TiPt$_{2}$Se$_{6}$ [P$\bar{3}$m1, No. 164] (-1.2% biaxial strain in the (0001) plane) was studied in GFN1-xTB (tight binding), where its D(E) averaged from about 0.2 eV below to about 0.2 eV above E$_{F}$ equals 0.905 states/eV per atom, its strain-induced change in total energy equals 1.688 meV/atom and its average in-plane stress (σ$_{xx}$ + σ$_{yy}$)/2 (tensile > 0) equals -1.144 GPa.